DFT results

According to DD-RSH-CAM, an Er dopant on a Pb site in tetragonal TiPbO3 [P4mm] (remark: this method missed its lab check on levels) has a full width at half maximum of the emission band at 300 K for hole capture at charge 0 of 0.71 eV.

At the TASK level, interstitial C atom in the vicinity of the a-Al2O3/a-InGa3Zn2O8 interface (0.8 Å into the amorphous InGa3Zn2O8 from interface 2, bonded to 1 Ga + 2 O at charge +2, bonded to 1 Ga + 1 In + 1 O at charge 0) (remark: one site in one model; shallow levels aren't counted; includes a wider rearrangement of the stack) shows a stable defect charge at EF − EV = 0, with EV that of a-InGa3Zn2O8 of 2 e and an equilibrium defect charge in the n-type limit, EF = EC of amorphous InGa3Zn2O8 of 0.00 e.

According to B3LYP-D4/C-PCM, F⁻-assisted H2O2 oxidation of the Si–H bond in SiH2(SiH3)-H in water (Si cluster model) (stepwise oxidation by 1 molar preassociated etchant with 3 added explicit waters) (remark: this method missed its lab check) has a G(top) − G(bottom) at 25 °C for the two points that set the ωB97M-V barrier of 123.7 kJ/mol.

According to rev-vdW-DF2, the reaction SiH3N(CH3)2* → N(CH3)2* + SiH3* on Si-terminated IrSi(011) (axes b < a < c) precovered with 3.8 N(CH3)2 per nm² (1.57 nm² surface supercell) (remark: this method missed its lab check on clean surfaces' barriers; the layer rearranges into a higher form than its reference, and a lower one may exist; only an estimate, as no saddle converged; the clean surface's value is doubtful) has a ΔETS relative to the clean surface (gas-phase reference for both) of 1.04 eV.

At the r2SCAN meta-GGA level, a Ga atom (bonded to 4 O; to 5 O without the defect; 3.76 Å from the defect) at an O vacancy (charge +2; the missing O was bonded to 3 Ga; nearest metals Ga at 1.9 Å, Ga at 1.9 Å, Ga at 2.0 Å, Ga at 3.1 Å and Ga at 3.2 Å) in non-crystalline Ga2O3 (remark: such values missed their lab check; a learned potential made the glass) shows a C_Q(⁷¹Ga) of -18.5 MHz and an asymmetry ηQ of the quadrupole coupling tensor of 0.40.

According to LC-ωPBE-D3(BJ)/SMD//B3LYP-D4, Si-Si bond cleavage in SiH2(SiH3)-SiH3 (a cluster model of silicon) by OH⁻ in aqueous solution (+1 explicit H2O, [etchant] = 1 M, associative route) (remark: this method missed its lab check; the change with temperature is unreliable; the vibrations don't confirm a saddle; with so few waters the barrier may be far off) has a per-bond log10 TST rate (rate in s⁻¹) for 1 M etchant at T = 80 °C of 5.9.

At the r2SCAN meta-GGA level, molybdenum grain boundary diffusion in fcc rhodium at the Σ9 (221)[1-10] symmetric tilt GB (remark: this method missed its lab check) shows a diffusion barrier of the Mo_RhV_Rh pair along [1-10] of 1.03 eV, a diffusion barrier of the Mo_RhV_Rh pair along [11-4] of 1.08 eV, a diffusion barrier of the Mo interstitial or interstitialcy along [1-10] of 0.94 eV and a diffusion barrier of the Mo interstitial or interstitialcy along [11-4] of 1.24 eV.

According to optB88-vdW//rev-vdW-DF2, SiCl2I* → SiClI* + Cl* on Si/Ti-terminated Ti5Si3(0001) (remark: the same calculation in rev-vdW-DF2 missed its lab check; the program warned about an electronic state; the barrier may be too low, as DFT didn't follow the whole path) has an activation energy from the adsorbed reactant of 0.55 eV.